Calculated properties

TiNI(a) → TiI(a) + N(a) step on the TiN(100) slab with a terminating layer of N and Ti atoms by harmonic transition-state theory on RPBE//rev-vdW-DF2 => lg(k_fwd/s⁻¹) at 200 °C -22.8, lg(k_fwd/s⁻¹) at 300 °C -16.7, lg(k_fwd/s⁻¹) at 400 °C -12.4, lg(k_rev/s⁻¹) at 300 °C, site-normalised, unit coverages 10.6
the reaction CCOH* → CCO* + H* on Ru(10-11) by harmonic transition-state theory on optB88-vdW//rev-vdW-DF2 (remark: the same calculation in rev-vdW-DF2 missed its lab check on barriers) => lg(k_fwd/s⁻¹) at 200 °C 3.7, lg(k_fwd/s⁻¹) at 300 °C 5.3, lg(k_fwd/s⁻¹) at 400 °C 6.5, lg(k_rev/s⁻¹) at 300 °C, site-normalised, unit coverages -2.3
surface reaction HCN_ads → CN_ads + H_ads on single-crystal Ir(111) by harmonic transition-state theory on rev-vdW-DF2 (remark: this method missed its lab check on barriers) => lg(k_fwd/s⁻¹) at 200 °C 3.7, lg(k_fwd/s⁻¹) at 300 °C 5.5, lg(k_fwd/s⁻¹) at 400 °C 6.7, lg(k_rev/s⁻¹) at 300 °C, site-normalised, unit coverages 4.4, log10 of the reactive sticking probability at 300 °C -0.1
surface reaction CH2CO_ads → CH2C_ads + O_ads on single-crystal Mo(111) by harmonic transition-state theory on RPBE//rev-vdW-DF2 => lg(k_fwd/s⁻¹) at 200 °C 5.4, lg(k_fwd/s⁻¹) at 300 °C 6.8, lg(k_fwd/s⁻¹) at 400 °C 7.7, lg(k_rev/s⁻¹) at 300 °C, site-normalised, unit coverages -0.3, log10 of the reactive sticking probability at 300 °C 0.0
decomposition of AlH(CH3)2* to Al(CH3)2* + H* over Al/Ni-terminated NiAl(110) in the presence of coadsorbed CO (8.5 nm⁻²), 0.94 nm² cell by harmonic transition-state theory on r2SCAN+rVV10//rev-vdW-DF2 (remark: the same calculation in rev-vdW-DF2 missed its lab check on clean surfaces' barriers) => lg(k_fwd/s⁻¹) at 200 °C 10.2, lg(k_fwd/s⁻¹) at 300 °C 10.6, lg(k_fwd/s⁻¹) at 400 °C 10.9
the reaction MoNF2* → MoF2* + N* on Mo/N-terminated β-Mo2N(001) by harmonic transition-state theory on rev-vdW-DF2 (remark: this method missed its lab check on barriers; the saddle has no imaginary mode on a rigid slab; the barrier may be too low, as DFT didn't follow the whole path) => lg(k_fwd/s⁻¹) at 200 °C 0.9, lg(k_fwd/s⁻¹) at 300 °C 3.1, lg(k_fwd/s⁻¹) at 400 °C 4.6, lg(k_rev/s⁻¹) at 300 °C, site-normalised, unit coverages 2.5
the reaction Ir(C2H5)F5* + H* → IrF5* + C2H6* on Al/Ir-terminated IrAl(110) by harmonic transition-state theory on rev-vdW-DF2 (remark: this method missed its lab check on barriers; only an estimate, as no saddle converged) => base-10 logarithm of the per-site forward rate constant in s⁻¹ at 200 °C and unit coverages 1.1, base-10 logarithm of the per-site forward rate constant in s⁻¹ at 300 °C and unit coverages 3.0, base-10 logarithm of the per-site forward rate constant in s⁻¹ at 400 °C and unit coverages 4.4, lg(k_rev/s⁻¹) at 300 °C, site-normalised, unit coverages -6.4
C2H2* + O* -> CHC* + OH* on Rh (111) by harmonic transition-state theory on r2SCAN+rVV10//rev-vdW-DF2 (remark: the same calculation in rev-vdW-DF2 missed its lab check on barriers; the slab's lower magnetic state isn't used) => base-10 logarithm of the per-site forward rate constant in s⁻¹ at 200 °C and unit coverages -3.9, base-10 logarithm of the per-site forward rate constant in s⁻¹ at 300 °C and unit coverages -0.8, base-10 logarithm of the per-site forward rate constant in s⁻¹ at 400 °C and unit coverages 1.4, lg(k_rev/s⁻¹) at 300 °C, site-normalised, unit coverages 2.4
elementary step Al(CH3)2* → Al(CH3)* + CH3* on Al3Sc(111) with mixed Al/Sc termination by harmonic transition-state theory on optB88-vdW//rev-vdW-DF2 (remark: the same calculation in rev-vdW-DF2 missed its lab check on barriers) => lg(k_fwd/s⁻¹) at 200 °C 3.3, lg(k_fwd/s⁻¹) at 300 °C 4.9, lg(k_fwd/s⁻¹) at 400 °C 6.0, lg(k_rev/s⁻¹) at 300 °C, site-normalised, unit coverages 5.5
elementary step Al(C2H5)F* → Al(C2H5)* + F* at the Al/Co-terminated (110) surface of CoAl by harmonic transition-state theory on rev-vdW-DF2 (remark: this method missed its lab check on barriers) => lg(k_fwd/s⁻¹) at 200 °C 6.4, lg(k_fwd/s⁻¹) at 300 °C 7.5, lg(k_fwd/s⁻¹) at 400 °C 8.3, lg(k_rev/s⁻¹) at 300 °C, site-normalised, unit coverages 12.2
the reaction Ta(N(CH3)2)5* → Ta(N(CH3)2)4* + N(CH3)2* on Si-terminated TaSi2(10-12) by harmonic transition-state theory on RPBE//rev-vdW-DF2 (remark: the reactant is unbound in this method, so this means little) => lg(k_fwd/s⁻¹) at 200 °C -2.1, lg(k_fwd/s⁻¹) at 300 °C 0.0, lg(k_fwd/s⁻¹) at 400 °C 1.5
reaction CN* → C* + N* on Ru/Si-terminated CsCl-type RuSi(110) by harmonic transition-state theory on rev-vdW-DF2 (remark: this method missed its lab check on barriers) => lg(k_fwd/s⁻¹) at 200 °C -10.9, lg(k_fwd/s⁻¹) at 300 °C -6.9, lg(k_fwd/s⁻¹) at 400 °C -4.2, lg(k_rev/s⁻¹) at 300 °C, site-normalised, unit coverages -3.1
the reaction CH3C* → CH2C* + H* on Ni-terminated δ-Ni2Si(100) (axes b < a < c) by harmonic transition-state theory on optB88-vdW//rev-vdW-DF2 (remark: the same calculation in rev-vdW-DF2 missed its lab check on barriers) => lg(k_fwd/s⁻¹) at 200 °C 8.9, lg(k_fwd/s⁻¹) at 300 °C 9.7, lg(k_fwd/s⁻¹) at 400 °C 10.2, lg(k_rev/s⁻¹) at 300 °C, site-normalised, unit coverages 9.1
the reaction Al(C2H5)2(hfac)* → Al(C2H5)2* + hfac* on Al-terminated θ-CuAl2(001), hfac: hexafluoroacetylacetonate by harmonic transition-state theory on RPBE//rev-vdW-DF2 (remark: the barrier may be too low, as DFT didn't follow the whole path; DFT didn't follow the whole path) => lg(k_fwd/s⁻¹) at 200 °C 2.9, lg(k_fwd/s⁻¹) at 300 °C 4.8, lg(k_fwd/s⁻¹) at 400 °C 6.2, log10 of the reactive sticking probability at 300 °C -10.9
surface reaction CH3N(CH2)CH2C(CH2)O_ads → CH2N(CH2)CH2C(CH2)O_ads + H_ads on single-crystal Cu(111) by harmonic transition-state theory on optB88-vdW//rev-vdW-DF2 (remark: the same calculation in rev-vdW-DF2 missed its lab check on barriers) => lg(k_fwd/s⁻¹) at 200 °C 5.3, lg(k_fwd/s⁻¹) at 300 °C 6.8, lg(k_fwd/s⁻¹) at 400 °C 7.9, lg(k_rev/s⁻¹) at 300 °C, site-normalised, unit coverages 10.8
the reaction MoF2* + H* → MoF* + HF* on Si-terminated tetragonal MoSi2(112) by harmonic transition-state theory on r2SCAN+rVV10//rev-vdW-DF2 (remark: the same calculation in rev-vdW-DF2 missed its lab check on barriers; the surface itself rearranges) => base-10 logarithm of the per-site forward rate constant in s⁻¹ at 200 °C and unit coverages 8.5, base-10 logarithm of the per-site forward rate constant in s⁻¹ at 300 °C and unit coverages 9.4, base-10 logarithm of the per-site forward rate constant in s⁻¹ at 400 °C and unit coverages 10.0, lg(k_rev/s⁻¹) at 300 °C, site-normalised, unit coverages 6.4
reaction W((CH3)3CN)* → W(CH3C(CH2)(CH3)N)* + H* on W(110) by harmonic transition-state theory on RPBE//rev-vdW-DF2 (remark: a bond is so stretched that an adsorbate may be little more than its pieces; a ligand is bound by another atom than usual; the barrier may be far too high, as the path may not begin at the reactant's lowest pose) => lg(k_fwd/s⁻¹) at 200 °C 0.2, lg(k_fwd/s⁻¹) at 300 °C 2.5, lg(k_fwd/s⁻¹) at 400 °C 4.0
CHCCCHC* → CHCC* + CHC* on TiSi2(021) (C49, Si-term., a < c < b) by harmonic transition-state theory on RPBE//rev-vdW-DF2 (remark: the surface itself rearranges) => lg(k_fwd/s⁻¹) at 200 °C 2.6, lg(k_fwd/s⁻¹) at 300 °C 4.6, lg(k_fwd/s⁻¹) at 400 °C 6.0
reaction (Cp)* → cyclo[CCHCHCHCH]* + H* on Si-terminated ZrSi2(021) (axes c < a < b) by harmonic transition-state theory on rev-vdW-DF2 (remark: this method missed its lab check on barriers) => lg(k_fwd/s⁻¹) at 200 °C 3.6, lg(k_fwd/s⁻¹) at 300 °C 5.3, lg(k_fwd/s⁻¹) at 400 °C 6.5, lg(k_rev/s⁻¹) at 300 °C, site-normalised, unit coverages 0.7
H-elimination step cyclo[C(CHCH)CHCHCHCH]* → cyclo[C(CHC)CHCHCHCH]* + H* on an Co(0001) slab by harmonic transition-state theory on RPBE//rev-vdW-DF2 => lg(k_fwd/s⁻¹) at 200 °C 8.2, lg(k_fwd/s⁻¹) at 300 °C 9.1, lg(k_fwd/s⁻¹) at 400 °C 9.7, lg(k_rev/s⁻¹) at 300 °C, site-normalised, unit coverages 8.7
*CH3NH → *CH2NH + *H on Mo5Si3(110) (Si-terminated) by harmonic transition-state theory on rev-vdW-DF2 (remark: this method missed its lab check on barriers) => lg(k_fwd/s⁻¹) at 200 °C -4.3, lg(k_fwd/s⁻¹) at 300 °C -1.3, lg(k_fwd/s⁻¹) at 400 °C 0.9, lg(k_rev/s⁻¹) at 300 °C, site-normalised, unit coverages -1.4
reaction MoH2Cp2* → MoHCp2* + H* on Si-terminated Mo3Si(110) by harmonic transition-state theory on RPBE//rev-vdW-DF2 (remark: the reactant is unbound in this method, so this means little) => lg(k_fwd/s⁻¹) at 200 °C 11.2, lg(k_fwd/s⁻¹) at 300 °C 11.7, lg(k_fwd/s⁻¹) at 400 °C 12.1
step in which adsorbed WCl6 and adsorbed SiH3 react to give adsorbed WCl5 and adsorbed SiH3Cl on Si-terminated tetragonal WSi2(112) by harmonic transition-state theory on r2SCAN+rVV10//rev-vdW-DF2 (remark: the same calculation in rev-vdW-DF2 missed its lab check on barriers; no saddle, as the path falls straight to the products) => base-10 logarithm of the per-site forward rate constant in s⁻¹ at 200 °C and unit coverages 9.8, base-10 logarithm of the per-site forward rate constant in s⁻¹ at 300 °C and unit coverages 10.0, base-10 logarithm of the per-site forward rate constant in s⁻¹ at 400 °C and unit coverages 10.1, lg(k_rev/s⁻¹) at 300 °C, site-normalised, unit coverages 8.4
the reaction CH3N(C)CH2CH(CH3)O* + O* → CH3N(C)CH2CH(CH2)O* + OH* on Ni(111) by harmonic transition-state theory on RPBE//rev-vdW-DF2 => base-10 logarithm of the per-site forward rate constant in s⁻¹ at 200 °C and unit coverages -8.3, base-10 logarithm of the per-site forward rate constant in s⁻¹ at 300 °C and unit coverages -4.6, base-10 logarithm of the per-site forward rate constant in s⁻¹ at 400 °C and unit coverages -2.0, lg(k_rev/s⁻¹) at 300 °C, site-normalised, unit coverages 3.6